Calculated properties

formula & case & theory & remark & result \\
\hline
cleavage of the Si–Ge bond by HF in water for the SiH(GeH$_{3}$)F-GeH$_{3}$ cluster model of SiGe & plus 3 explicit H2O, etchant conc. 1 M, proceeding associatively & PBE0-D3(BJ)/SMD//B3LYP-D4 & this method missed its lab check; in ωB97M-V/SMD it lies below a neighboring minimum, so is no barrier from that side & relative Gibbs energy of TS1 (Si-F bond forming and H transfer, 25 °C, separated reactants taken as zero) 31.2 kJ mol⁻¹; Gibbs free energy of TS3 (H transfer) relative to the separated reactants at 25 °C 56.9 kJ mol⁻¹ \\
aqueous-phase water attack that cleaves the Si-C bond of a low-k carbon-doped oxide model (the SiF$_{3}$-CH$_{3}$ cluster) & in water alone, 1 additional explicit solvent water, associative mechanism & DLPNO-CCSD(T)/CBS//B3LYP-D4 plus ωB97M-V/SMD solvation & this method missed its lab check; a structure keeps a stray imaginary mode & ΔG‡(TS1) vs. separated reactants (Si–O formation, 25 °C) 39.1 kJ mol⁻¹ \\